Task: estimate the r2SCAN+rVV10 result for Ba₃TaP₃O in Pnma.
Answer: mean net atomic charge of Ba from Bader analysis 1.42 e, mean net atomic charge of Ta from Bader analysis 1.85 e, mean net atomic charge of P from Bader analysis -1.60 e and mean net atomic charge of O from Bader analysis -1.30 e

Q: What does r²SCAN give for Ca₃AlP₃ in Pnma?
A: The Vzz at the Al nucleus is -0.53 ×10²¹ V/m², the aluminum electric field gradient (EFG) asymmetry parameter is 0.58, the magnitude of the Al quadrupole coupling constant is 1.88 MHz and the max. NQR freq. (Al) is 0.533 MHz.

Task: estimate the r²SCAN result for SrNi₂Ga₂ in Fddd.
Answer: ωp 3.38 eV, Fermi velocity vF (rms) 3.97 ×10⁵ m/s, ρ·λ 18.4 ×10⁻¹⁶ Ω m², smallest principal plasma frequency 3.02 eV, ħω_p (max) 3.77 eV and product of bulk resistivity and mean free path (ρ0λ) along the optimal axis 16.1 ×10⁻¹⁶ Ω m²

Q: What does r2SCAN+rVV10 give for C₁₆H₁₁FeNO₅S₂ in P1̄?
A: The n(C 2p) per atom summed over filled states is 2.6, the normalized first moment of the occupied C 2p projected density of states about the VBM is -5.47 eV, the n(O 2p) per atom summed over filled states is 4.4, the normalized first moment of the occupied O 2p projected density of states about the VBM is -6.09 eV, the n(S 3p) per atom summed over filled states is 3.9 and the normalized first moment of the occupied S 3p projected density of states about the VBM is -3.10 eV.

Task: estimate the r²SCAN result for NbNiRhIn in F-43m.
Answer: n(In 5s) per atom summed over filled states 1.1, occupied In 5s band centre relative to EF -7.10 eV, n(In 5p) per atom summed over filled states 2.4 and occupied In 5p band centre relative to EF -3.62 eV

Q: What does HSE06 give for ScNi₄Bi in F4̄3m?
A: The computed energy gap is 0.00 eV.

Q: What does r²SCAN give for BaSrIr₂N₂ in P4̄m2?
A: The ρ × λ (worst axis) is 77.6 ×10⁻¹⁶ Ω m².

Q: What does r²SCAN give for BaPt₃Al₅ in Cmcm?
A: The small-sphere absorption in water over the 400–700 nm range is 25 μm²/μm³ and the small-sphere absorption in water over the 700–1350 nm range is 4.6 μm²/μm³.